* additional O atom in a-Ni$_{60}$Nb$_{40}$, one cell, deepest site, nearby atoms: Nb (2.07, 2.07, 2.10, 2.27, 2.45 Å), ZPE omitted: PBEsol on rescaled r²SCAN geometries (remark: not checked against measurements; a learned potential made the glass) incorporation energy per atom at the most stable site (triplet O$_{2}$ gas reference) -3.60 eV
* additional O atom in a-VN, begun with parallel moments, in one cell, at the most stable site, with nearby atoms V 1.94, V 1.99, V 2.07, V 2.29 Å away, without zero-point energy: r²SCAN on rescaled PBEsol geometries (remark: not checked against measurements; this functional tends to overestimate metals' moments; the magnetic state may change with the impurity at a site; the glass itself settled at a site, which makes this unsure; a most stable site has a host atom moved to another place, and a lower one may have been missed; a learned potential made the glass) incorporation energy per atom at the most stable site (triplet O$_{2}$ gas reference) -3.78 eV
* an extra Cl atom in amorphous Ta50Si20N30, mean over cells, without zero-point energy: PBEsol on rescaled r²SCAN geometries (remark: not checked against measurements; a site's energy may be too low, if the glass itself settled; a most stable site has a host atom moved to another place, and a lower one may have been missed; the glass itself settled at a site, which makes this unsure; a learned potential made the glass) energy change per atom on dissolving from Cl$_{2}$ gas into the most stable site -0.23 eV
* an extra F atom in amorphous Al60Ti40, in one cell, at the most stable site, with nearby atoms Ti 2.05, Ti 2.05, Ti 2.08, Ti 2.12 Å away, without zero-point energy: PBEsol on rescaled r²SCAN geometries (remark: not checked against measurements; a learned potential made the glass) energy change per atom on dissolving from F$_{2}$ gas into the most stable site -3.49 eV
* additional B atom in a-Ti$_{42}$Si$_{8}$N$_{50}$, mean of the supercells, without zero-point correction: RPBE on rescaled r²SCAN geometries (remark: not checked against measurements; a most stable site has a host atom moved to another place, and a lower one may have been missed; the glass itself settled at a site, which makes this unsure; a cell of the glass isn't fully settled; a learned potential made the glass) heat of solution per atom at the most favorable site, relative to α-rhombohedral B -0.85 eV
* additional Br atom in a-Ti$_{42}$Si$_{8}$N$_{50}$, one cell, deepest site, nearby atoms: Ti (2.50, 2.60, 2.71, 2.84, 3.12 Å), ZPE omitted: PBEsol on rescaled r²SCAN geometries (remark: not checked against measurements; a site's energy may be too low, if the glass itself settled; a most stable site has a host atom moved to another place, and a lower one may have been missed; a learned potential made the glass) energy change per atom on dissolving from Br$_{2}$ gas into the most stable site -1.58 eV
* an extra N atom in amorphous Mo2C, in one cell, at the most stable site, with nearby atoms Mo 2.11, Mo 2.12, Mo 2.16, Mo 2.20, Mo 2.26, Mo 2.35 Å away, without zero-point energy: PBEsol on rescaled r²SCAN geometries (remark: not checked against measurements; a most stable site has a host atom moved to another place, and a lower one may have been missed; a learned potential made the glass) energy change per atom on dissolving from N$_{2}$ gas into the most stable site -1.36 eV
* additional O atom in a-Ni$_{50}$Zr$_{50}$, mean of the supercells, without zero-point correction: r²SCAN (remark: not checked against measurements; a site's energy may be too low, if the glass itself settled; a most stable site has a host atom moved to another place, and a lower one may have been missed; a learned potential made the glass) incorporation energy per atom at the most stable site (triplet O$_{2}$ gas reference) -5.39 eV
* additional O atom in a-Zr$_{41}$Si$_{11}$N$_{48}$, in one cell, at the most stable site, with nearby atoms Si 1.71, Zr 2.24, Zr 2.27, Zr 2.29 Å away, without zero-point energy: r²SCAN (remark: not checked against measurements; the glass itself settled at a site, which makes this unsure; a most stable site has a host atom moved to another place, and a lower one may have been missed; a learned potential made the glass) incorporation energy per atom at the most stable site (triplet O$_{2}$ gas reference) -5.32 eV
* an extra C atom in amorphous Ta50N32O18, mean over cells, without zero-point energy: RPBE on rescaled r²SCAN geometries (remark: not checked against measurements; a most stable site has a host atom moved to another place, and a lower one may have been missed; a cell of the glass isn't fully settled; a learned potential made the glass) solution energy at the most stable site per atom, relative to diamond -0.95 eV
* additional B atom in a-W$_{2}$N, mean of the supercells, without zero-point correction: r²SCAN (remark: not checked against measurements; the glass itself settled at a site, which makes this unsure; a most stable site has a host atom moved to another place, and a lower one may have been missed; a cell of the glass isn't fully settled; a learned potential made the glass) heat of solution per atom at the most favorable site, relative to α-rhombohedral B -1.53 eV
* additional He atom in a-Ti$_{35}$Al$_{15}$N$_{50}$, in one cell, at the most stable site, with nearby atoms Al 2.43, Al 2.53, N 2.63, Ti 2.70, N 2.72, Al 2.73, N 2.75, Ti 3.40 Å away, without zero-point energy: RPBE on rescaled r²SCAN geometries (remark: not checked against measurements; the glass itself settled at a site, which makes this unsure; a most stable site has a host atom moved to another place, and a lower one may have been missed; a learned potential made the glass) insertion energy at the most favourable site per atom, with respect to He gas 0.55 eV
* additional C atom in a-Ru$_{37}$Ta$_{37}$N$_{26}$, mean of the supercells, without zero-point correction: PBEsol on rescaled r²SCAN geometries (remark: not checked against measurements; a cell of the glass isn't fully settled; a learned potential made the glass) solution energy at the most stable site per atom, relative to diamond -0.45 eV
* additional C atom in a-Ti$_{35}$Si$_{22}$N$_{43}$, mean of the supercells, without zero-point correction: r²SCAN (remark: not checked against measurements; a most stable site has a host atom moved to another place, and a lower one may have been missed; a site's energy may be too low, if the glass itself settled; a cell of the glass isn't fully settled; a learned potential made the glass) solution energy at the most stable site per atom, relative to diamond -0.38 eV
* an extra S atom in amorphous Ti35Al15N50, in one cell, at the most stable site, with nearby atoms Ti 2.32, Ti 2.43, Ti 2.52, Ti 2.55 Å away, without zero-point energy: r²SCAN (remark: not checked against measurements; the glass itself settled at a site, which makes this unsure; a site's energy may be too low, if the glass itself settled; a most stable site has a host atom moved to another place, and a lower one may have been missed; a learned potential made the glass) incorporation energy per atom at the most stable site (triplet S$_{2}$ gas reference) -3.11 eV
* additional N atom in a-Ta$_{50}$Si$_{20}$N$_{30}$, single cell, lowest-energy site, Ta neighbors at 1.95, 2.08, 2.16 and 2.17 Å, no ZPE: PBEsol on rescaled r²SCAN geometries (remark: not checked against measurements; the glass itself settled at a site, which makes this unsure; a learned potential made the glass) energy change per atom on dissolving from N$_{2}$ gas into the most stable site -1.77 eV
* additional C atom in a-Ta$_{4}$N$_{5}$, one cell, deepest site, nearby atoms: Ta (2.11, 2.19, 2.19, 2.27, 2.27 Å), ZPE omitted: RPBE on rescaled r²SCAN geometries (remark: not checked against measurements; a most stable site has a host atom moved to another place, and a lower one may have been missed; a learned potential made the glass) solution energy at the most stable site per atom, relative to diamond -0.49 eV
* an extra O atom in amorphous Ta4N5, in one cell, at the most stable site, with nearby atoms Ta 2.13, Ta 2.15, Ta 2.25, Ta 2.33, N 2.44 Å away, without zero-point energy: PBEsol on rescaled r²SCAN geometries (remark: not checked against measurements; a most stable site has a host atom moved to another place, and a lower one may have been missed; a learned potential made the glass) incorporation energy per atom at the most stable site (triplet O$_{2}$ gas reference) -4.48 eV
* an extra F atom in amorphous Ta36Si14N50, in one cell, at the most stable site, with nearby atoms Ta 2.22, Ta 2.35, Ta 2.40, Ta 2.56 Å away, without zero-point energy: RPBE on rescaled r²SCAN geometries (remark: not checked against measurements; a cell of the glass isn't fully settled; a most stable site has a host atom moved to another place, and a lower one may have been missed; a learned potential made the glass) energy change per atom on dissolving from F$_{2}$ gas into the most stable site -3.18 eV